Compound	System	Functional	Remark	Result
amorphous Si3N4 surface terminated with 4.3 NH2 and 4.3 NH per nm²	etch step (*N)3SiF + HF(g) + H2O(g) → (*N)2SiF2 + *NH + H2O(g) (HF breaking the Si-N back bond, with H2O as the proton's relay), at the Si that starts bonded to F at 1.61, N at 1.74, N at 1.74 and N at 1.75 Å, whose 1.74 Å bond breaks, 1.16 nm² cell	RPBE//r²SCAN+rVV10	not checked against measurements; one patch of a glass that a learned potential made; one site of one small amorphous model; the surface is metastable, as it has a lower form	co-adsorption energy of both molecules before reaction (negative if bound) -0.75 eV
a-SiO2 (1.4 free OH nm⁻²)	etch step (*O)3Si(OH) + HF(g) + NH3(g) → (*O)3SiF + H2O(g) + NH3(g) (HF replacing OH, with NH3 as the proton's relay), at the Si that starts bonded to O at 1.62, O at 1.63, O at 1.65 and O at 1.66 Å, whose 1.62 Å bond breaks, 1.45 nm² cell	RPBE//r²SCAN+rVV10	not checked against measurements; one patch of a glass that a learned potential made; one site of one small amorphous model; the surface is metastable, as it has a lower form	co-adsorption energy of both molecules before reaction (negative if bound) -0.78 eV; reaction energy (from the separated reactants to the separated products) -0.43 eV; reaction energy (from the separated reactants to the adsorbed products, before desorption) -0.20 eV; desorption energy of both gaseous products -0.23 eV